Computed values

non-crystalline In-Zn oxide of metal composition In:Zn = 5:1, In atom (bonded to 5 O; 3.86 Å from the defect) at an O vacancy holding two H (charge +2; as one H on metal and a hydroxyl; the missing O was bonded to 2 In and 1 Zn; nearest metals Zn at 1.8 Å, In at 2.2 Å, In at 2.5 Å, In at 3.4 Å and In at 3.4 Å); HSE06 on r2SCAN geometries (remark: such values missed their lab check, which had only other elements; a learned potential made the glass); ¹¹⁵In quadrupolar coupling constant C_Q: 218 MHz